Simulation summary

## tetragonal CuLaPtSi₂ [I-4m2]
DFT-r2SCAN results
remark: metallic, and in good metals electrons carry most of the heat
ratio of bulk to shear moduli (K/G): 1.95
longitudinal sound velocity vL: 5.08 km/s
transverse sound velocity: 2.80 km/s
average acoustic velocity: 3.12 km/s
characteristic Debye temperature Θ: 357 K
theoretical minimum κL: 0.87 W/mK

## orthorhombic AlNbO₄ [Pnc2]
DFT-r2SCAN results
ratio of bulk to shear moduli (K/G): 2.42
longitudinal sound velocity vL: 8.03 km/s
transverse sound velocity: 4.15 km/s
average acoustic velocity: 4.64 km/s
characteristic Debye temperature Θ: 640 K
theoretical minimum κL: 1.9 W/mK